Simulation summary

1. bismuth orthoborate in No. 14, (001) slab, 7.9 Å thick film: sX-LDA ionization potential 6.9 eV
2. RaCd₂As₂ in No. 164, (112̄0) slab, 6.8 Å thick film: TM ionization potential 3.7 eV
3. Mg₂Cd₂ZnS₅ in No. 44, (100) slab, 4.0 Å thick film: HSE06 ionization potential 6.8 eV
4. CdHg2S2Se in Cmc21, (010) surface, 7.3 Å film: HSE06 ionization potential 6.1 eV
5. germanium ditelluride in No. 15, (001) slab, 11.5 Å thick film: r2SCAN ionization potential 5.6 eV
6. Cd₂HgSe₂Te in No. 8, (010) slab, 11.0 Å thick film: r²SCAN+D3(BJ)-ATM ionization potential 5.6 eV
7. CaPb₂O₂Cl₂, neutral v_{O} center in a sheet, 35 atoms per supercell: HSE06 ionization potential 4.9 eV
8. TiSnS₄ in No. 74, (110) slab, 5.0 Å thick film: r2SCAN ionization potential 6.3 eV
9. Sc2Se3 in P-3m1, sheet, 1 layer: r²SCAN+D3(BJ) ionization potential 6.7 eV
10. magnesium pyrovanadate in No. 12, (110) slab, 5.0 Å thick film: HSE06 ionization potential 8.6 eV
11. ScPS4, neutral S vacancy (site 4 of 4) in a sheet, 36-atom cell: N12-SX (remark: doubtful) ionization potential 6.7 eV
12. zircon-type scandium orthovanadate, (110) slab, 12.0 Å thick film: HISS ionization potential 9.5 eV
13. Ga₃BN₃P in No. 156, (112̄0) slab, 6.4 Å thick film: r²SCAN+rVV10 ionization potential 5.4 eV
14. PtTeCl₂, neutral v_{Pt} center in a sheet, 32 atoms per supercell: r2SCAN (remark: doubtful) ionization potential 6.6 eV
15. MgHgZn₂Te₄ in No. 156, (112̄0) slab, 11.0 Å thick film: SCAN+rVV10 ionization potential 5.3 eV
16. Mg₂GeSi₂O₈ in No. 12, (001) slab, 15.2 Å thick film: HSE06 ionization potential 7.8 eV
17. SnPt₃S₈, two-dimensional structure: TASK ionization potential 6.5 eV
18. Cd4ZnO5 in R3m, (11-20) surface, 7.0 Å film: GAM ionization potential 5.7 eV
19. Li3TaO4 in C2/m, (010) surface, 7.6 Å film: mBEEF ionization potential 7.3 eV
20. CaTlTeI, Se_{I} center in a sheet, 1/9 substitution: HISS (remark: doubtful) ionization potential 6.6 eV
21. Hf2SnS5Se, neutral Se-on-S antisite (site 2 of 5) in a sheet, 27-atom cell: LDA ionization potential 6.5 eV
22. LuMoO₄Cl in No. 2, (001) slab, 13.0 Å thick film: PBEsol ionization potential 8.0 eV
23. Cs₃Rb₂I₅ in No. 12, (100) slab, 7.6 Å thick film: mBEEF ionization potential 5.1 eV
24. Sr₂MgBi₂ in No. 36, (100) slab, 7.3 Å thick film: PBEsol ionization potential 3.8 eV
25. SrCaSb in I4/mmm, (100) surface, 9.7 Å film: r2SCAN ionization potential 2.6 eV
26. Sn2Se3 in R-3c, (0001) surface, 6.5 Å film: HSE06 (remark: doubtful: this k-mesh is coarse for a metal) ionization potential 5.3 eV
27. PbSbO2I in Cmcm, (100) surface, 5.7 Å film: HSE06 ionization potential 6.8 eV
28. K₂HOBr in No. 11, (100) slab, 19.0 Å thick film: PBE0@PBE ionization potential 6.2 eV
29. CsRb4F5 in C2/m, (010) surface, 6.0 Å film: r2SCAN ionization potential 5.4 eV
30. TlIn₄I₅ in No. 71, (100) slab, 9.6 Å thick film: HSE03 ionization potential 5.3 eV
31. YScIn₂N₄ in No. 99, (110) slab, 11.7 Å thick film: LDA ionization potential 4.3 eV
32. Rh2O3(II)-type indium sesquioxide, (010) slab, 8.3 Å thick film: HSE06@PBE ionization potential 7.6 eV [observed: In2O3 (Ia-3): ionisation energy = 8.15 eV]